Simulation summary

a-InGaZnO₄ (cooling rate 3 K/ps), O atom (bonded to 1 In, 2 Ga and 1 Zn; 2.79 Å from the defect) at an O vacancy holding two H (charge +2; as one H on metal and a hydroxyl; the missing O was bonded to 3 Ga; nearest metals Ga at 1.6 Å, Ga at 2.1 Å, Ga at 2.7 Å, Ga at 2.9 Å and In at 3.4 Å); LAK on r2SCAN geometries (remark: such values missed their lab check; a learned potential made the glass; includes a lasting rearrangement of the glass; the sign means little, as η is near 1); ¹⁷O QCC (C_Q): 3.00 MHz